First-principles data

HSE06 on r²SCAN geometries predicts that an O atom (bonded to 2 In and 2 Zn; 3.42 Å from the defect) at interstitial H (charge -1; as H on metal; nearest metals In at 1.8 Å, In at 2.3 Å, Ga at 2.4 Å, Ga at 2.7 Å and Ga at 3.1 Å) in amorphous In-Ga-Zn oxide (In:Ga:Zn = 1:3:2) (remark: such values missed their lab check; a learned potential made the glass; usually not the lowest form at this charge; includes a lasting rearrangement of the glass) has a ¹⁷O quadrupole coupling C_Q (eQV_zz/h) of 1.55 MHz.
RPBE//rev-vdW-DF2 gives Co(CH2CHCH2)(CO)3* dissociation to Co(CH2CHCH2)(CO)2* and CO* on the Si-terminated CoSi2(111) surface at a precoverage of 8.1 Cl nm⁻² (surface cell area 1.49 nm²) (remark: the surface itself rearranges; the layer rearranges into a higher form than its reference, and a lower one may exist; the barrier may be far too high, as the top wasn't joined to the reactant; no saddle, as the path falls straight to the products; the reactant is unbound in this method, so this means little) an energy of the highest point on the proposed path relative to the adsorbed reactant of 1.09 eV.
optB88-vdW//rev-vdW-DF2 gives H_ad on the Si-terminated Mo3Si(110) slab already carrying 17.7 Mo adatoms per nm² (surface cell area 1.35 nm²) (remark: the same calculation in rev-vdW-DF2 missed its lab check on clean surfaces) a formation energy relative to H2(g) of -1.01 eV and an adsorption energy penalty vs. the clean surface (positive = weaker binding) of -0.99 eV.
rev-vdW-DF2 gives atomic H on the (111) facet of Al3Sc terminated by both Al and Sc, precovered with 4.3 N(CH3)2 per square nanometre (surface cell area 1.16 nm²) a shortest H-Al distance (adsorbate H, surface Al) of 1.87 Å and a shortest H-Sc distance (adsorbate H, surface Sc) of 2.03 Å.
HSE06 hybrid DFT predicts that the complex formed by magnesium on the aluminum site and zinc on the aluminum site in AlN (aluminum nitride) (charge 0, spin 1, about Cs symmetry, nucleus: Zn with 4 N at 1.93 to 2.13 Å, part of the defect, 2.06 Å from the atom with the most spin) (remark: the isotropic part lacks core polarization) has a ⁶⁷Zn principal hyperfine coupling constant (smallest in magnitude) of -54.1 MHz, a middle ⁶⁷Zn A-tensor principal value (ordered by magnitude) of -62.5 MHz and a ⁶⁷Zn A-tensor principal value (largest by magnitude) of -68.6 MHz.
rev-vdW-DF2 gives the band of the umbrella of CH3 bonded to three Ru (one mode per cell) at the reacting site after the step NMe2* → NMe* + CH3* (earlier: NMe2 is adsorbed alone) on clean (0001) surface of ruthenium (cell area 1.0 nm²) (remark: such values missed their lab check in r2SCAN+rVV10; the product may have lower forms) an ω_harm of 1158 cm^-1.
rev-vdW-DF2 gives the band of the bend of OH bonded to two Hf (the 3rd highest in wavenumber of 6 such; one mode per cell) at the reacting site after the step O-H* + TaCl5 → O-TaCl4* + HCl on hydroxylated m-HfO2(-111) with 2.3 terminal and 2.3 bridging OH groups per nm² (cell area 1.3 nm²) (remark: not checked against measurements; the product may have lower forms) a surface-normal component of the infrared intensity per cell of 12 km/mol.
DFT (PBEsol) gives barium and tantalum co-doped o-HfO2 (Pbcn), dopant contents 6.25% Ba and 12.5% Ta of cation sites (zero external stress, random alloy modelled by one Hf26Ta4Ba2O64 SQS) (remark: not checked against measurements) a shortest pseudocubic lattice parameter of 4.933 Å, an intermediate-length cell edge in the pseudocubic setting of 5.225 Å and a largest of the three pseudocubic cell lengths of 5.671 Å.